Simulation summary

Sc2InN3 (001) in Cmcm, 9.1 Å slab / LDA / electron affinity χ 3.1 eV
Ga3Al4P6As in Cm, Pb substituting for Ga (site 1 of 3), 1 in 9 / HSE06 (remark: doubtful: it includes the strain energy of another functional's geometry) / substitution energy 2.6 eV
HfTa5Mo4 in P4/mmm / MACE-MPA-0 (machine-learned potential) / heat of formation -0.1 eV per atom
HfO2 (001) in Pbcn, 10.4 Å slab / HSE06 / calculated minimum direct band gap 5.133 eV [experimental value: bulk HfO2 (phase not stated): smallest direct gap 5.9 eV]
V2Se3SH2 in Pm / rev-vdW-DF2 / photon energy at which the absorption coefficient reaches 10 μm⁻¹ 1.690 eV / reflectance at 589 nm 51.33 % / refractive index n (λ = 589 nm) 5.385 / extinction coefficient at 589 nm 1.867 / refractive index n (λ = 193 nm) 0.998 / extinction coefficient at 193 nm 1.604
C40 TaGe2 in P6422, (0001) surface, 6.7 Å film / r²SCAN / density of states within about 0.2 eV of the Fermi energy 0.483 states/eV per atom
Cs2MnCl6 in Fm-3m, neutral Cl vacancy, 36-atom cell / r2SCAN+rVV10 / calculated largest eigenvalue gap in the neighborhood of the Fermi level 0.620 eV / calculated HOMO-LUMO gap 0.620 eV
cubic ZnSe, silicon-on-selenium substitution, 1-in-16 replacement / PBEsol (remark: doubtful: the moment doesn't fit the electron count, so bands are partly filled on this k-mesh) / net spin magnetization integrated over the cell 0.889 μ_B / highest spin moment of any atom 0.194 μ_B
Sr3Al2Ge4 (110) in C2/m, 3.9 Å slab / PBEsol / electron affinity χ 2.8 eV
Zr2S (11-20) in P-3m1, 7.0 Å slab / r2SCAN+SOC / specific surface energy 1.7 J m-2
CaPtP in P213 / PBEsol / heat of formation -1.1 eV per atom
Ta5Nb4Ru (110) in P4/mmm, 9.1 Å slab / PET-MAD-S 1.6 (machine-learned potential) / specific surface energy 2.4 J m-2